At the HSE06 on r2SCAN+rVV10 geometries level, Al/Mo co-substituted Pca2₁ HfO2 (Al on 12.5% of cation sites, Mo on 6.25% of cation sites) (fully relaxed Hf26Al4Mo2O64 supercell, one special quasi-random structure) (remark: not checked against measurements) shows a calculated E_gap (counting any defect levels) of 3.0 eV.
According to r²SCAN, the (N_O + Y_Zr) complex in monoclinic zirconium dioxide (No. 14) (charge +4, at a 3-fold site of O, C1 symmetry, atom: the defect's N, with 2 O, 2 Zr and 1 Y as neighbours) (remark: the structure may be metastable in r2SCAN) has a highest single-atom vibrational wavenumber with all other atoms frozen of 1057 cm⁻¹, an Einstein-oscillator wavenumber ν̃_E for one atom vibrating along its second-stiffest axis in an otherwise rigid lattice of 991 cm⁻¹ and a single-atom vibrational frequency in the softest direction with all other atoms frozen of 447 cm⁻¹.
According to RPBE//rev-vdW-DF2, the dissociation of adsorbed SiClF into adsorbed SiF and Cl on Mo/Si-terminated tetragonal MoSi2(110) has a forward activation barrier from the adsorbed reactant of 0.19 eV.
At the PBE0-D3(BJ)//ωB97X-D3(BJ) level, the gas-phase dissociative ionization e⁻ + PdMe2(PMe3) → PdMe2⁺ + PMe3 + 2 e⁻ (remark: not checked against measurements) shows a 0 K thermochemical limit for the reaction of 9.52 eV.